Simulation summary

methylcyclopentadienyl (MeCp) adlayer on the (211) face of rhodium, supercell area of 1.07 nm² by RPBE//rev-vdW-DF2 (remark: not checked against measurements; a forced packing, past saturation) -> average formation energy per adsorbed species at 3.7 per square nanometre, relative to CH4 and H2 in the gas phase 7.64 eV, average formation energy per adsorbed species at 4.7 per square nanometre, relative to CH4 and H2 in the gas phase 8.04 eV, average formation energy per adsorbed species at 5.6 per square nanometre, relative to CH4 and H2 in the gas phase 8.50 eV
an adlayer of CHC on Si-terminated ZrSi2(021) (axes c < a < b), 0.92 nm² cell by r²SCAN+rVV10//rev-vdW-DF2 (remark: not checked against measurements) -> average formation energy per adsorbed species at 1.1 per square nanometre, relative to CH4 and H2 in the gas phase 3.02 eV, average formation energy per adsorbed species at 2.2 per square nanometre, relative to CH4 and H2 in the gas phase 3.04 eV, average formation energy per adsorbed species at 3.3 per square nanometre, relative to CH4 and H2 in the gas phase 3.07 eV, average formation energy per adsorbed species at 5.5 per square nanometre, relative to CH4 and H2 in the gas phase 3.21 eV, average formation energy per adsorbed species at 6.6 per square nanometre, relative to CH4 and H2 in the gas phase 3.23 eV
SiH-covered Ni(111), supercell area of 0.85 nm² by optB88-vdW//rev-vdW-DF2 (remark: not checked against measurements; at best metastable in rev-vdW-DF2; lies above a mixture of thinner and denser layers in rev-vdW-DF2) -> average formation energy per adsorbed species at 16.5 per square nanometre, relative to SiH4 and H2 in the gas phase -0.24 eV
Al-terminated Al3Ta(110) with an adlayer of Ta atoms, supercell area of 1.4 nm² by rev-vdW-DF2 (remark: not checked against measurements) -> mean formation energy per adsorbate under Ta-rich conditions (μ_Ta of the bulk solid) at 0.7 nm⁻² 2.20 eV, mean formation energy per adsorbate under Ta-rich conditions (μ_Ta of the bulk solid) at 17.2 nm⁻² 0.66 eV
adlayer of Cp on Si-terminated tetragonal MoSi2(112), supercell area of 1.65 nm² by optB88-vdW//rev-vdW-DF2 (remark: not checked against measurements) -> average formation energy per adsorbed species at 4.2 per square nanometre, relative to CH4 and H2 in the gas phase 5.20 eV, average formation energy per adsorbed species at 4.8 per square nanometre, relative to CH4 and H2 in the gas phase 5.36 eV
N-terminated ε-TaN(10-11) covered with atomic iodine, supercell area of 1.12 nm² by r²SCAN+rVV10//rev-vdW-DF2 (remark: not checked against measurements) -> E_f per adsorbate at 6.3 nm⁻² (average, referenced to I2(g)) -2.20 eV
N adatom layer on the (10-15) face of ruthenium, supercell area of 1.35 nm² by rev-vdW-DF2 (remark: the surface itself rearranges; lies above a mixture of thinner and denser layers in rev-vdW-DF2) -> E_f per adsorbate at 17.7 nm⁻² (average, referenced to N2(g)) 0.15 eV
homoatomic Co adatoms on the cobalt (0001) surface, supercell area of 0.85 nm² by RPBE//rev-vdW-DF2 (remark: not checked against measurements; lies above a mixture of thinner and denser layers in rev-vdW-DF2) -> mean formation energy per adsorbate under Co-rich conditions (μ_Co of the bulk solid) at 4.7 nm⁻² 0.67 eV, mean formation energy per adsorbate under Co-rich conditions (μ_Co of the bulk solid) at 7.1 nm⁻² 0.55 eV, mean formation energy per adsorbate under Co-rich conditions (μ_Co of the bulk solid) at 9.4 nm⁻² 0.43 eV, mean formation energy per adsorbate under Co-rich conditions (μ_Co of the bulk solid) at 11.8 nm⁻² 0.37 eV, mean formation energy per adsorbate under Co-rich conditions (μ_Co of the bulk solid) at 14.1 nm⁻² 0.26 eV, mean formation energy per adsorbate under Co-rich conditions (μ_Co of the bulk solid) at 16.5 nm⁻² 0.17 eV